Calculated properties

monoclinic HgPb2Sn3Te5Se (Cm, no. 8) by PBEsol → formation energy -0.29 eV per atom
monoclinic C8H4As2 (P21/c, no. 14) by LDA (remark: doubtful: it includes the strain energy of another functional's geometry) → formation energy 0.48 eV per atom
tetragonal ordered CdS0.25Se0.5Te0.25 (P-4m2, no. 115), -0.5% uniaxial strain along [001] by PET-OMAD-S+D3(BJ) (machine-learned potential) → energy difference ΔE with respect to the unstrained lattice 0.050 meV/atom, uniaxial stress (tension positive) -0.112 GPa
monoclinic Zn3Sn3Se4Te2 (C2/m, no. 12) by r²SCAN → mean bond length between the Zn site and its 6 nearest neighbours 2.939 angstrom
Mg2ZnSe2Te (I-4m2), +3.38% shear strain between [100] and [001] by LDA+U → calculated direct gap Eg,dir 1.647 eV
orthorhombic W2C (Pnma, no. 62) by PBEsol → formation energy -0.07 eV per atom; vs expt.: W2C (phase not stated): formation enthalpy -6.3 kcal/mol (298 K, combustion calorimetry)
A15 Nb3Sn (Pm-3n, no. 223), +1.6% uniaxial strain along [001] by HSE06 → calculated energy gap 0.00 eV; vs expt.: unstrained Nb3Sn (A15, Pm-3n): band gap 0 eV (a metal, no gap)
monoclinic FeAu5 (C2/m, no. 12) by r²SCAN-L → net magnetization 0.52 Bohr magnetons per atom
ilmenite-type CaSnO3, -3% biaxial strain in the (0001) plane by GLLB-SC → CBM effective mass 0.46 m₀
orthorhombic perovskite ScVO3, +1% uniaxial strain along [010], other dimensions held by HSE06 → net magnetization 0.40 Bohr magnetons per atom
monoclinic C7H6Cl4N2O2 (Cc, no. 9), at 8 GPa by r²SCAN+D3(BJ) (remark: doubtful: two programs disagree under rVV10) → hole effective mass (harmonic mean over directions) 4.695 m₀
PbLaAgSe3 (P21/m) by PBE0 → strong optical absorption onset E_onset at 10 μm⁻¹ 3.413 eV, reflectance (589 nm) 24.69 %, RI at 589 nm 2.975, imaginary part of the refractive index at 589 nm 0.000, RI at 193 nm 1.697, imaginary part of the refractive index at 193 nm 2.071
orthorhombic Fe5Pt6Co (Cmmm, no. 65) by PET-OMat-S (machine-learned potential) → volume 13.9 Å³/atom
monoclinic CdBr3 (C2, no. 5) by PET-OMat-S (machine-learned potential) (remark: doubtful: it relaxed to a cell whose proportions differ from the given one's by over 8%) → volume 43.6 Å³/atom
HgCl2 (R-3m), on the lattice of CdCl2 by optB88-vdW → calculated energy gap 2.12 eV; vs expt.: unstrained HgCl2 (Pnma): band gap 4.4 eV
stannite Cu2CdSnSe4 by r²SCAN → ρ 5.691 g cm⁻³, avg. NN distance rNN 2.473 angstrom, lattice constant a 5.856 angstrom, unit cell dimension c 11.47 angstrom, mean bond length between the Sn site and its 4 nearest neighbours 2.584 angstrom; vs expt.: density 5.77 g/cm³ (tetragonal), a = 5.826 Å (tetragonal)
InAlSe3 (Cmc21) by r²SCAN+D3(BJ) → volume 25.6 Å³/atom
trigonal Cd4HgZnSe6 (P3m1, no. 156) by PBEsol → formation energy -0.51 eV per atom
cubic CoNi5O8 (F-43m, no. 216) by PBEsol (remark: doubtful) → volume 9.3 Å³/atom
monoclinic BaBiO3 (C2/m), -1.5% biaxial strain in the (001) plane by PET-OMAD-S (machine-learned potential) → energy difference ΔE with respect to the unstrained lattice 3.645 meV/atom, mean in-plane normal stress in the tension-positive convention -2.406 GPa
monoclinic ordered InP0.25As0.25Sb0.5 (C2, no. 5) by revPBE0 (remark: doubtful: it includes the strain energy of another functional's geometry) → ΔE relative to the P-4m2 configuration -6.029 meV/atom
Ti2PdSb3 (P-4m2) by r²SCAN → bulk modulus B 108 GPa
tetragonal Zr2Fe2RhPdAl2 (P-4m2, no. 115), on the lattice of Ti2Fe2RhPdAl2 by HSE12s → mean density of states in a window of roughly ±0.2 eV centred on EF 0.305 states/eV per atom
tetragonal Ta3MoC4 (I4/mmm, no. 139) by HISS → volume 10.7 Å³/atom